First-principles data

LAK on r2SCAN geometries predicts that a metal with a share of the trapped electrons at interstitial H (charge -1; with two electrons trapped on metals) in amorphous Ga-Zn mixed oxide with a molar Ga-to-Zn ratio of 1:1 (remark: such values missed their lab check; a learned potential made the glass; some sites may ionize in a larger cell; most sites include a lasting rearrangement of the glass; most sites are probably less stable than at charge +1) has a size of the quadrupole coupling C_Q of ⁷¹Ga (highest of 6 sites where that is Ga) of 40.3 MHz and a scatter (1σ) of the size of the quadrupole coupling C_Q of ⁷¹Ga (over 6 sites where that is Ga) of 7.2 MHz. HSE06 on r2SCAN geometries gives the metal atom (of those within 4 Å) whose 1s level changes most at an O vacancy (charge +2) in amorphous InGaZnO4 with a low mass density of 5.53 g cm⁻³ (remark: such values missed their lab check; a learned potential made the glass; some sites include a lasting rearrangement of the glass) a size of the quadrupole coupling C_Q of ⁷¹Ga (highest of 10 sites where that is Ga) of 66.7 MHz and a scatter (1σ) of the size of the quadrupole coupling C_Q of ⁷¹Ga (over 10 sites where that is Ga) of 18.8 MHz. LAK on r2SCAN geometries predicts that the nearest metal to an H on metal at an O vacancy holding two H (charge 0) in amorphous indium gallium zinc oxide with an atomic ratio of In:Ga:Zn = 1:3:2 (remark: such values missed their lab check; a learned potential made the glass; some sites aren't minima in HSE06; some sites include a lasting rearrangement of the glass) has a size of the quadrupole coupling C_Q of ⁷¹Ga (mean over 8 sites where that is Ga) of 18.3 MHz, a size of the quadrupole coupling C_Q of ⁷¹Ga (lowest of 8 sites where that is Ga) of 8.1 MHz, a size of the quadrupole coupling C_Q of ⁷¹Ga (highest of 8 sites where that is Ga) of 28.3 MHz and a scatter (1σ) of the size of the quadrupole coupling C_Q of ⁷¹Ga (over 8 sites where that is Ga) of 7.9 MHz. DFT (r2SCAN) gives the metal atom (of those within 4 Å) whose 1s level changes most at an O vacancy (charge +2) in amorphous In-Ga mixed oxide with a molar In-to-Ga ratio of 3:1 (remark: such values missed their lab check; a learned potential made the glass; some sites include a lasting rearrangement of the glass) a size of the quadrupole coupling C_Q of ⁷¹Ga (mean over 4 sites where that is Ga) of 22.2 MHz, a size of the quadrupole coupling C_Q of ⁷¹Ga (lowest of 4 sites where that is Ga) of 10.4 MHz, a size of the quadrupole coupling C_Q of ⁷¹Ga (highest of 4 sites where that is Ga) of 30.3 MHz and a scatter (1σ) of the size of the quadrupole coupling C_Q of ⁷¹Ga (over 4 sites where that is Ga) of 9.3 MHz. HSE06 on r2SCAN geometries gives a metal with a share of the trapped electrons at an O vacancy (charge 0) in amorphous indium gallium zinc oxide with an atomic ratio of In:Ga:Zn = 5:1:6 (remark: such values missed their lab check; a learned potential made the glass; some sites may ionize in a larger cell; some sites include a lasting rearrangement of the glass) a size of the quadrupole coupling C_Q of ⁷¹Ga (mean over 6 sites where that is Ga) of 15.3 MHz, a size of the quadrupole coupling C_Q of ⁷¹Ga (lowest of 6 sites where that is Ga) of 10.4 MHz, a size of the quadrupole coupling C_Q of ⁷¹Ga (highest of 6 sites where that is Ga) of 22.9 MHz and a scatter (1σ) of the size of the quadrupole coupling C_Q of ⁷¹Ga (over 6 sites where that is Ga) of 4.4 MHz. LAK on r2SCAN geometries gives the metal atom (of those within 4 Å) whose 1s level changes most at interstitial H (charge +1) in amorphous indium gallium zinc oxide with an atomic ratio of In:Ga:Zn = 2:2:1 (remark: such values missed their lab check; a learned potential made the glass; some sites include a lasting rearrangement of the glass) a size of the quadrupole coupling C_Q of ⁷¹Ga (highest of 11 sites where that is Ga) of 39.8 MHz, a scatter (1σ) of the size of the quadrupole coupling C_Q of ⁷¹Ga (over 11 sites where that is Ga) of 8.4 MHz, a size of the quadrupole coupling C_Q of ⁷¹Ga (mean over the 8 sites where it's bonded to 4 O) of 23.1 MHz and a size of the quadrupole coupling C_Q of ⁷¹Ga (mean over the 3 sites where it's bonded to 5 O) of 18.1 MHz. HSE06 on r2SCAN geometries gives the nearest metal to an H on metal at an O vacancy holding two H (charge 0) in amorphous-phase Ga2O3 (remark: such values missed their lab check; a learned potential made the glass) a size of the quadrupole coupling C_Q of ⁷¹Ga (mean over 8 sites where that is Ga) of 20.5 MHz, a size of the quadrupole coupling C_Q of ⁷¹Ga (lowest of 8 sites where that is Ga) of 4.6 MHz, a size of the quadrupole coupling C_Q of ⁷¹Ga (highest of 8 sites where that is Ga) of 41.2 MHz and a scatter (1σ) of the size of the quadrupole coupling C_Q of ⁷¹Ga (over 8 sites where that is Ga) of 11.5 MHz. HSE06 on r2SCAN geometries predicts that the nearest metal to an H on metal at an O vacancy holding two H (charge 0) in amorphous indium gallium zinc oxide with an atomic ratio of In:Ga:Zn = 2:1:1 (remark: such values missed their lab check; a learned potential made the glass; some sites include a lasting rearrangement of the glass) has a size of the quadrupole coupling C_Q of ⁷¹Ga (mean over 4 sites where that is Ga) of 24.6 MHz, a size of the quadrupole coupling C_Q of ⁷¹Ga (lowest of 4 sites where that is Ga) of 21.3 MHz, a size of the quadrupole coupling C_Q of ⁷¹Ga (highest of 4 sites where that is Ga) of 32.8 MHz and a scatter (1σ) of the size of the quadrupole coupling C_Q of ⁷¹Ga (over 4 sites where that is Ga) of 5.5 MHz. DFT (r2SCAN) predicts that the metal atom (of those within 4 Å) whose 1s level changes most at an O vacancy (charge +2) in amorphous indium gallium zinc oxide with an atomic ratio of In:Ga:Zn = 1:2:1 (remark: such values missed their lab check; a learned potential made the glass; some sites include a lasting rearrangement of the glass) has a size of the quadrupole coupling C_Q of ⁷¹Ga (highest of 7 sites where that is Ga) of 51.5 MHz and a scatter (1σ) of the size of the quadrupole coupling C_Q of ⁷¹Ga (over 7 sites where that is Ga) of 15.4 MHz. HSE06 on r2SCAN geometries gives a metal with a share of the trapped electrons at interstitial H (charge -1; with two electrons trapped on metals) in amorphous In-Ga-Zn oxide (In:Ga:Zn = 3:1:1) (remark: such values missed their lab check; a learned potential made the glass; most sites may ionize in a larger cell; some sites include a lasting rearrangement of the glass; most sites are probably less stable than at charge +1) a size of the quadrupole coupling C_Q of ⁷¹Ga (mean over 5 sites where that is Ga) of 23.8 MHz, a size of the quadrupole coupling C_Q of ⁷¹Ga (lowest of 5 sites where that is Ga) of 11.5 MHz, a size of the quadrupole coupling C_Q of ⁷¹Ga (highest of 5 sites where that is Ga) of 40.8 MHz and a scatter (1σ) of the size of the quadrupole coupling C_Q of ⁷¹Ga (over 5 sites where that is Ga) of 12.0 MHz. LAK on r2SCAN geometries predicts that the nearest metal to an H on metal at an O vacancy holding one H (charge +1) in amorphous indium gallium zinc oxide with an atomic ratio of In:Ga:Zn = 2:3:1 (remark: such values missed their lab check; a learned potential made the glass; some sites include a lasting rearrangement of the glass) has a size of the quadrupole coupling C_Q of ⁷¹Ga (mean over 6 sites where that is Ga) of 19.1 MHz, a size of the quadrupole coupling C_Q of ⁷¹Ga (lowest of 6 sites where that is Ga) of 13.7 MHz, a size of the quadrupole coupling C_Q of ⁷¹Ga (highest of 6 sites where that is Ga) of 27.9 MHz and a scatter (1σ) of the size of the quadrupole coupling C_Q of ⁷¹Ga (over 6 sites where that is Ga) of 5.6 MHz. DFT (r2SCAN) predicts that the metal atom (of those within 4 Å) whose 1s level changes most at interstitial H (charge +1) in amorphous Ga-Zn mixed oxide with a molar Ga-to-Zn ratio of 5:1 (remark: such values missed their lab check; a learned potential made the glass; some sites include a lasting rearrangement of the glass) has a size of the quadrupole coupling C_Q of ⁷¹Ga (highest of 4 sites where that is Ga) of 20.5 MHz and a scatter (1σ) of the size of the quadrupole coupling C_Q of ⁷¹Ga (over 4 sites where that is Ga) of 4.4 MHz. DFT (r2SCAN) predicts that a metal with a share of the trapped electrons at an O vacancy holding one H (charge -1; with two electrons trapped on metals) in amorphous In-Ga mixed oxide with a molar In-to-Ga ratio of 1:5 (remark: such values missed their lab check; a learned potential made the glass; some sites include a lasting rearrangement of the glass; most sites are probably less stable than at charge +1) has a size of the quadrupole coupling C_Q of ⁷¹Ga (mean over 7 sites where that is Ga) of 18.5 MHz, a size of the quadrupole coupling C_Q of ⁷¹Ga (lowest of 7 sites where that is Ga) of 6.2 MHz, a size of the quadrupole coupling C_Q of ⁷¹Ga (highest of 7 sites where that is Ga) of 25.0 MHz and a scatter (1σ) of the size of the quadrupole coupling C_Q of ⁷¹Ga (over 7 sites where that is Ga) of 6.4 MHz. DFT (r2SCAN) predicts that the nearest metal to an H on metal at an O vacancy holding one H (charge +1) in amorphous In-Ga-Zn oxide (In:Ga:Zn = 1:1:2) (remark: such values missed their lab check; a learned potential made the glass; some sites include a lasting rearrangement of the glass) has a size of the quadrupole coupling C_Q of ⁷¹Ga (highest of 5 sites where that is Ga) of 18.2 MHz and a scatter (1σ) of the size of the quadrupole coupling C_Q of ⁷¹Ga (over 5 sites where that is Ga) of 2.3 MHz. HSE06 on r2SCAN geometries gives a metal with a share of the trapped electrons at interstitial H (charge -1; with two electrons trapped on metals) in amorphous Ga-Zn mixed oxide with a molar Ga-to-Zn ratio of 2:1 (remark: such values missed their lab check; a learned potential made the glass; most sites include a lasting rearrangement of the glass; most sites are probably less stable than at charge +1) a size of the quadrupole coupling C_Q of ⁷¹Ga (mean over 7 sites where that is Ga) of 28.4 MHz, a size of the quadrupole coupling C_Q of ⁷¹Ga (lowest of 7 sites where that is Ga) of 22.2 MHz, a size of the quadrupole coupling C_Q of ⁷¹Ga (highest of 7 sites where that is Ga) of 35.2 MHz and a scatter (1σ) of the size of the quadrupole coupling C_Q of ⁷¹Ga (over 7 sites where that is Ga) of 4.3 MHz. DFT (r2SCAN) predicts that the nearest metal to an H on metal at an O vacancy holding one H (charge +1) in amorphous In-Ga-Zn oxide (In:Ga:Zn = 2:1:2) (remark: such values missed their lab check; a learned potential made the glass) has a size of the quadrupole coupling C_Q of ⁷¹Ga (mean over 6 sites where that is Ga) of 16.0 MHz, a size of the quadrupole coupling C_Q of ⁷¹Ga (lowest of 6 sites where that is Ga) of 7.0 MHz, a size of the quadrupole coupling C_Q of ⁷¹Ga (highest of 6 sites where that is Ga) of 26.0 MHz and a scatter (1σ) of the size of the quadrupole coupling C_Q of ⁷¹Ga (over 6 sites where that is Ga) of 6.5 MHz. LAK on r2SCAN geometries gives a metal with a share of the trapped electrons at interstitial H (charge -1; with two electrons trapped on metals) in amorphous indium gallium zinc oxide with an atomic ratio of In:Ga:Zn = 1:3:6 (remark: such values missed their lab check; a learned potential made the glass; some sites include a lasting rearrangement of the glass; most sites are probably less stable than at charge +1) a size of the quadrupole coupling C_Q of ⁷¹Ga (mean over 5 sites where that is Ga) of 22.3 MHz, a size of the quadrupole coupling C_Q of ⁷¹Ga (lowest of 5 sites where that is Ga) of 17.8 MHz, a size of the quadrupole coupling C_Q of ⁷¹Ga (highest of 5 sites where that is Ga) of 26.0 MHz and a scatter (1σ) of the size of the quadrupole coupling C_Q of ⁷¹Ga (over 5 sites where that is Ga) of 3.3 MHz. DFT (r2SCAN) gives a metal with a share of the trapped electrons at an O vacancy (charge 0) in amorphous In-Ga-Zn oxide (In:Ga:Zn = 4:2:3) (remark: such values missed their lab check; a learned potential made the glass; some sites may ionize in a larger cell) a size of the quadrupole coupling C_Q of ⁷¹Ga (mean over 9 sites where that is Ga) of 16.0 MHz, a size of the quadrupole coupling C_Q of ⁷¹Ga (lowest of 9 sites where that is Ga) of 10.0 MHz, a size of the quadrupole coupling C_Q of ⁷¹Ga (highest of 9 sites where that is Ga) of 25.4 MHz and a scatter (1σ) of the size of the quadrupole coupling C_Q of ⁷¹Ga (over 9 sites where that is Ga) of 5.3 MHz. LAK on r2SCAN geometries predicts that the nearest metal to an H on metal at an O vacancy holding two H (charge 0) in amorphous In-Ga oxide (In:Ga = 1:1) (remark: such values missed their lab check; a learned potential made the glass; some sites include a lasting rearrangement of the glass) has a size of the quadrupole coupling C_Q of ⁷¹Ga (mean over 6 sites where that is Ga) of 20.1 MHz, a size of the quadrupole coupling C_Q of ⁷¹Ga (lowest of 6 sites where that is Ga) of 12.3 MHz, a size of the quadrupole coupling C_Q of ⁷¹Ga (highest of 6 sites where that is Ga) of 31.1 MHz and a scatter (1σ) of the size of the quadrupole coupling C_Q of ⁷¹Ga (over 6 sites where that is Ga) of 6.5 MHz. LAK on r2SCAN geometries gives the metal atom (of those within 4 Å) whose 1s level changes most at interstitial H (charge +1) in amorphous indium gallium zinc oxide with an atomic ratio of In:Ga:Zn = 3:1:2 (remark: such values missed their lab check; a learned potential made the glass; some sites aren't minima in HSE06; some sites include a lasting rearrangement of the glass) a size of the quadrupole coupling C_Q of ⁷¹Ga (mean over 6 sites where that is Ga) of 16.7 MHz, a size of the quadrupole coupling C_Q of ⁷¹Ga (lowest of 6 sites where that is Ga) of 8.3 MHz, a size of the quadrupole coupling C_Q of ⁷¹Ga (highest of 6 sites where that is Ga) of 26.9 MHz and a scatter (1σ) of the size of the quadrupole coupling C_Q of ⁷¹Ga (over 6 sites where that is Ga) of 7.3 MHz.